First-principles data

compound, space group, system, functional, remark, result, experiment
PtGaSi₂, Cmce, -, r2SCAN meta-GGA, -, magnetic moment 0.0 μB per atom, -
Zn₄HfN₄, C2/c, -, r2SCAN+rVV10, -, formation energy per atom -0.6 eV per atom, -
CsAgI2, Cmc21, -, r2SCAN meta-GGA, -, modulus of rigidity (G) 5 GPa; E-modulus 14 GPa, -
Ru₃Se₅F₂, P2₁, -, r2SCAN+rVV10, -, V/N 17 Å^3/atom, -
Al₂RhSe₅, Pm, -, r2SCAN+rVV10, -, V/N 24 Å^3/atom, -
RbN, P4/nmm, -, r2SCAN meta-GGA, -, mass density 2.25 g/cm³; decomposition energy ΔEd (compound minus competing phases) 16 meV/atom; atomisation energy per atom 2.89 eV per atom; density of states at the Fermi level 0.41 per eV per atom, -
BiSbS₃, R3m, -, r2SCAN+rVV10, -, calculated electronic band gap of an unsupported layer 1.11 eV, -
CoRu₃, R3̄m, -, r2SCAN meta-GGA, -, formation energy per atom 0.1 eV per atom, -
NbRuIn2Sn3, Cmce, -, r2SCAN meta-GGA, -, formation energy per atom 0.0 eV per atom, -
Ni₂O, Pn3̄m, -, r2SCAN+U, -, maximum magnetic moment on an individual atom 0.35 μB; saturation magnetic polarisation Js 0.00 T; energy change from FM to the most stable non-FM ordering -19 meV per magnetic atom, -
Pt₅Se₄, P2₁/c, without spin polarization, r2SCAN+rVV10, -, mass density 11.88 g/cm³; atomisation energy per atom 4.68 eV per atom; density of states at the Fermi level 0.437 per eV per atom, "Pt5Se4 (P21/c): density 12.98 g/cm³ (X-ray density, X-ray diffraction)"
MoCu₆, P2₁/m, without spin polarization, r2SCAN meta-GGA, -, mass density 9.30 g/cm³; atomisation energy per atom 4.10 eV per atom; density of states at the Fermi level 0.35 per eV per atom, -
Ni₂InAlO₅, P1̄, -, r2SCAN+U, -, calculated band gap 2.5 eV, -
Ba2Sm2Mn4O11, Ibam, -, r2SCAN meta-GGA, -, mass density 6.82 g/cm³; decomposition energy ΔEd (compound minus competing phases) -6 meV/atom, -
V12Cu3Ga4AlN4, R3, (2-1-13) surface, r2SCAN meta-GGA, -, surface energy per unit area 2.7 J m⁻², -
TiO₂ (112) surface, P4₂/nmc, -, r2SCAN meta-GGA, -, surface energy per unit area 0.9 J m⁻², "TiO2 (rutile, P42/mnm): mean surface energy 2.2 J/m² (calorimetry)"
Zr₃Nb₂Sn₂As, I4/m, -, r2SCAN meta-GGA, -, V/N 20 Å^3/atom, -
CaGe₂Bi₂, P3̄, -, r2SCAN meta-GGA, -, magnetic moment 0.0 μB per atom, -
Y₂SbO₅, P2₁/m, -, r2SCAN+rVV10, -, calculated band gap 2.7 eV, -
VRu₂B, Cmce, -, r2SCAN meta-GGA, the magnetic order is undecided, maximum magnetic moment on an individual atom 0.33 μB; saturation magnetic polarisation Js 0.00 T; modulus of the electron spin polarization P(EF) 0.00 %; energy change from FM to the most stable non-FM ordering -3 meV per magnetic atom, -
YCrS3, R3c, -, r2SCAN meta-GGA, -, current spin polarization along the optimal direction 0.00 %; maximum altermagnetic spin splitting 0.00 eV; avg. altermagnetic splitting ΔE_avg 0.000 eV; stabilization energy of the best altermagnetic state over the best non-altermagnetic state -9.5 meV per magnetic atom, -
Bi₂S₃, R3̄m, -, "an optimally tuned hybrid (PBE-based, with a spin-orbit correction)", -, calculated optimally tuned hybrid-functional separation between the lowest direct gap and the fundamental gap 0.00 eV, -
MoPO₄, Cmcm, -, r2SCAN+U, -, maximum magnetic moment on an individual atom 1.76 μB; saturation magnetic polarisation Js 0.00 T; energy change from FM to the most stable non-FM ordering -25.8 meV per magnetic atom, -
PbGeTe2, Fd-3m, -, HSE06 hybrid DFT, -, calculated band gap 0.8 eV, -